Computed values

formula & space group & system & theory & result \\
\hline
cubic Sc2O3 & - & point defect W_i & DD-RSH-CAM & shortest W–O bond length, q = +6 1.87 Å; shortest W–O bond length, q = +5 1.92 Å; shortest W–O bond length, q = +4 1.96 Å; shortest W–O bond length, q = +3 2.07 Å; shortest W–O bond length, q = +2 2.10 Å; shortest W–O bond length, q = +1 2.15 Å \\
normal spinel MgAl2O4 & - & point defect W_Al & DD-RSH-CAM & shortest W–O bond length, q = +3 1.89 Å; off-center displacement of W (charge state +3) 0.00 Å; shortest W–O bond length, q = +2 1.90 Å; off-center displacement of W (charge state +2) 0.00 Å; shortest W–O bond length, q = +1 2.00 Å; off-center displacement of W (charge state +1) 0.00 Å \\
HfZrO4 & Cmmm & W on Zr's site & r2SCAN & shortest W–O bond length, q = -3 2.05 Å; off-center displacement of W (charge state -3) 0.25 Å \\